VRu3B [Pm-3m] / r²SCAN / cell volume per atom: 12.7 Å3/atom